DFT results

At the DD-r2SCAN level, the Mg_{Al}–V_{O} complex in α-aluminum oxide (R-3c) (spin-polarized, total moment 1 μB at charge state 0 and 0 μB at charge state -1) (remark: such barriers missed their lab check, and real ones can be far lower) shows a classical barrier to electron trapping by the defect in charge state 0, from configuration-coordinate curves of 1.29 eV and a non-radiative electron-capture barrier by Marcus theory, starting from charge state 0 of 1.01 eV.
According to DD-r2SCAN, the V_{Si}–F_{i} complex in 4H-silicon carbide (P6_3mc) (k configuration on the Si sublattice, M(q = -1) = 2 μ_B, M(q = -2) = 1 μ_B) (remark: the spin is unsure; from an extrapolated curve; such barriers missed their lab check, and real ones can be far lower) has a classical barrier to electron trapping by the defect in charge state -1, from configuration-coordinate curves of 0.05 eV.
According to DD-r2SCAN, the point defect Pb_{Zr} in monoclinic zirconium dioxide (P2_1/c) (spin-polarized, total moment 1 μB at charge state -1 and 0 μB at charge state -2) (remark: one charge is never the lowest (negative U); the host also self-traps holes; such barriers missed their lab check, and real ones can be far lower) has a hole capture barrier E_b (classical, CCD, initial charge state q = -2) of 1.60 eV and a non-radiative hole-capture barrier by Marcus theory, starting from charge state -2 of 1.19 eV.
According to DD-r2SCAN, the Bi_{Si}–N_{i} complex in silicon (spin-polarized, total moment 0 μB at charge state +2 and 1 μB at charge state +1) (remark: such barriers missed their lab check, and real ones can be far lower) has a hole capture barrier E_b (classical, CCD, initial charge state q = +1) of 0.01 eV and a non-radiative hole-capture barrier by Marcus theory, starting from charge state +1 of 0.01 eV.
According to HISS, the Mg_{In}–V_{In} complex in bixbyite indium(III) oxide (Ia-3) (on In bonded to 6 O at 2.18 Å on average and In bonded to 6 O at 2.19 Å on average, magnetization 2 μB per cell at charge 0 and 1 μB per cell at charge -1) (remark: the carrier changes its orbital on the way; one vibration describes it poorly; such barriers missed their lab check, and real ones can be far lower) has a classical barrier to electron trapping by the defect in charge state 0, from configuration-coordinate curves of 0.03 eV and a non-radiative electron-capture barrier by Marcus theory, starting from charge state 0 of 0.01 eV.
According to DD-r2SCAN, Ir on Ga's site in β-Ga2O3 (C2/m) (on the Ga site with 6 O neighbours at a mean 2.00 Å, net spin 1 μB at charge +1 and 0 μB at charge 0) (remark: the host also self-traps holes; from an extrapolated curve; such barriers missed their lab check, and real ones can be far lower) has a hole capture barrier E_b (classical, CCD, initial charge state q = 0) of 1.48 eV.
According to HISS, S on O's site next to Zr on Si's site in α-quartz SiO2 (P3221) (net spin 1 μB at charge -1 and 0 μB at charge -2) (remark: it has rearranged away from the named sites; a lower electronic state was found; one vibration describes it poorly; such barriers missed their lab check, and real ones can be far lower) has a classical barrier to electron trapping by the defect in charge state -1, from configuration-coordinate curves of 0.67 eV and a non-radiative electron-capture barrier by Marcus theory, starting from charge state -1 of 0.25 eV.
At the HISS level, the point defect Ir_{Ti} in rutile titania (spin-polarized, total moment 1 μB at charge state 0 and 0 μB at charge state -1) (remark: depends on the cell's size; such barriers missed their lab check, and real ones can be far lower) shows a classical barrier to electron trapping by the defect in charge state 0, from configuration-coordinate curves of 0.36 eV and a non-radiative electron-capture barrier by Marcus theory, starting from charge state 0 of 0.33 eV.
At the DFT-r2SCAN level, the C_{Si}–Hf_{Si} complex in β-silicon nitride (spin-polarized, total moment 1 μB at charge state -1 and 0 μB at charge state -2) (remark: it has rearranged away from the named sites; one vibration describes it poorly; such barriers missed their lab check, and real ones can be far lower) shows a classical barrier to electron trapping by the defect in charge state -1, from configuration-coordinate curves of 0.00 eV.
According to DD-r2SCAN, Hg on Ge's site in rutile GeO2 (P42/mnm) (net spin 1 μB at charge -1 and 0 μB at charge -2) (remark: from an extrapolated curve; such barriers missed their lab check, and real ones can be far lower) has a hole capture barrier E_b (classical, CCD, initial charge state q = -2) of 1.10 eV.
At the HISS level, N on O's site next to N on O's site in monoclinic HfO2 (P21/c) (on the O site with 4 Hf neighbours at a mean 2.20 Å and the O site with 4 Hf neighbours at a mean 2.20 Å, net spin 1 μB at charge -1 and 0 μB at charge -2, in a metastable form at charge -2) (remark: one charge is never the lowest (negative U); the pair isn't bound at some charges; the host also self-traps holes; from an extrapolated curve; such barriers missed their lab check, and real ones can be far lower) shows a hole capture barrier E_b (classical, CCD, initial charge state q = -2) of 0.65 eV.
According to DFT-HSE06, N on O's site in HfZrO4 (Pc) (on the O site with 2 Hf + 2 Zr neighbours at a mean 2.19 Å, net spin 1 μB at charge +4 and 0 μB at charge +3) (remark: it has rearranged away from the named sites; one charge is never the lowest (negative U); such barriers missed their lab check, and real ones can be far lower) has a classical barrier to electron trapping by the defect in charge state +4, from configuration-coordinate curves of 1.84 eV and a non-radiative electron-capture barrier by Marcus theory, starting from charge state +4 of 1.66 eV.
According to DD-r2SCAN, Be on Al's site next to interstitial H in wurtzite AlN (P63mc) (net spin 1 μB at charge -1 and 0 μB at charge -2) (remark: one charge is never the lowest (negative U); the pair isn't bound at some charges; such barriers missed their lab check, and real ones can be far lower) has a classical barrier to electron trapping by the defect in charge state -1, from configuration-coordinate curves of 0.30 eV, a non-radiative electron-capture barrier by Marcus theory, starting from charge state -1 of 0.47 eV and a non-radiative hole-capture barrier by Marcus theory, starting from charge state -2 of 0.59 eV.
According to DFT-r2SCAN, the point defect W_{C} in carbon (Fd-3m) (spin-polarized, total moment 0 μB at charge state -2 and 1 μB at charge state -3) (remark: an unsure charge correction; one charge would lose its carrier to a band; the carrier changes its orbital on the way; from an extrapolated curve; such barriers missed their lab check, and real ones can be far lower) has a classical barrier to electron trapping by the defect in charge state -2, from configuration-coordinate curves of 0.33 eV.
According to DD-r2SCAN, the point defect Ru_{Ti} in antiferrodistortive STO (spin-polarized, total moment 2 μB at charge state 0 and 1 μB at charge state -1) (remark: the carrier changes its orbital on the way; depends on the cell's size; may include a distortion of the host itself; from an extrapolated curve; such barriers missed their lab check, and real ones can be far lower) has a classical barrier to electron trapping by the defect in charge state 0, from configuration-coordinate curves of 0.04 eV and a hole capture barrier E_b (classical, CCD, initial charge state q = -1) of 1.02 eV.
According to HISS, a vanadium-for-Al substitution in rhombohedral LAO (spin-polarized, total moment 2 μB at charge state 0 and 3 μB at charge state -1) (remark: such barriers missed their lab check, and real ones can be far lower) has a classical barrier to electron trapping by the defect in charge state 0, from configuration-coordinate curves of 0.01 eV and a non-radiative electron-capture barrier by Marcus theory, starting from charge state 0 of 0.01 eV.
According to DD-r2SCAN, the Sn_{Ga}–V_{Ga} complex in gallium(III) arsenide (spin-polarized, total moment 2 μB at charge state 0 and 1 μB at charge state -1) (remark: the carrier changes its orbital on the way; from an extrapolated curve; such barriers missed their lab check, and real ones can be far lower) has a classical barrier to electron trapping by the defect in charge state 0, from configuration-coordinate curves of 1.63 eV and a hole capture barrier E_b (classical, CCD, initial charge state q = -1) of 0.18 eV.
At the DD-r2SCAN level, W on In's site next to a vacancy of Zn in InGaZnO4 (P2/m) (with its cations ordered, on the In site with 6 O neighbours at a mean 2.19 Å, net spin 1 μB at charge +2 and 0 μB at charge +1) (remark: the carrier changes its orbital on the way; from an extrapolated curve; such barriers missed their lab check, and real ones can be far lower) shows a hole capture barrier E_b (classical, CCD, initial charge state q = +1) of 0.02 eV.
At the DFT-HSE06 level, P on N's site next to a vacancy of Ga in wurtzite GaN (P63mc) (net spin 1 μB at charge -2 and 0 μB at charge -3) (remark: the same atoms are lower as another defect; such barriers missed their lab check, and real ones can be far lower) shows a classical barrier to electron trapping by the defect in charge state -2, from configuration-coordinate curves of 0.01 eV and a non-radiative electron-capture barrier by Marcus theory, starting from charge state -2 of 0.01 eV.
At the DFT-HSE06 level, the point defect Cu_{Cd} in cadmium telluride (spin-polarized, total moment 1 μB at charge state 0 and 0 μB at charge state -1) (remark: such barriers missed their lab check, and real ones can be far lower) shows a classical barrier to electron trapping by the defect in charge state 0, from configuration-coordinate curves of 1.80 eV.
At the DFT-r2SCAN level, the point defect Sb_{Y} in C-type yttria (Y sublattice position coordinated by 6 O atoms, mean separation 2.28 Å, total spin magnetization 0 μB (charge state -2), 1 μB (charge state -3)) (remark: it has rearranged away from the named sites; one charge is never the lowest (negative U); one vibration describes it poorly; one charge would lose its carrier to a band; such barriers missed their lab check, and real ones can be far lower) shows a classical barrier to electron trapping by the defect in charge state -2, from configuration-coordinate curves of 0.58 eV.
According to DFT-HSE06, the point defect As_{Zn} in zinc(II) oxide (spin-polarized, total moment 0 μB at charge state +3 and 1 μB at charge state +2) (remark: one charge is never the lowest (negative U); from an extrapolated curve; such barriers missed their lab check, and real ones can be far lower) has a classical barrier to electron trapping by the defect in charge state +3, from configuration-coordinate curves of 0.12 eV, a non-radiative electron-capture barrier by Marcus theory, starting from charge state +3 of 0.16 eV and a non-radiative hole-capture barrier by Marcus theory, starting from charge state +2 of 0.16 eV.
At the DFT-r2SCAN level, the point defect Sb_{La} in hexagonal lanthana (spin-polarized, total moment 1 μB at charge state +1 and 0 μB at charge state 0) (remark: one charge is never the lowest (negative U); the host also self-traps holes; from an extrapolated curve; such barriers missed their lab check, and real ones can be far lower) shows a hole capture barrier E_b (classical, CCD, initial charge state q = 0) of 0.02 eV.
At the DFT-r2SCAN level, the point defect V_{B} in zinc-blende boron nitride (spin-polarized, total moment 1 μB at charge state -2 and 0 μB at charge state -3) (remark: such barriers missed their lab check, and real ones can be far lower) shows a classical barrier to electron trapping by the defect in charge state -2, from configuration-coordinate curves of 0.93 eV and a non-radiative electron-capture barrier by Marcus theory, starting from charge state -2 of 1.50 eV.
According to HISS, the point defect V_{W} in 2H-tungsten diselenide (spin state with total moment 2 μB for defect charge 0 and 3 μB for defect charge -1, metastable form of the defect at charge 0) (remark: the spin is unsure; the carrier changes its orbital on the way; from an extrapolated curve; such barriers missed their lab check, and real ones can be far lower) has a hole capture barrier E_b (classical, CCD, initial charge state q = -1) of 0.57 eV.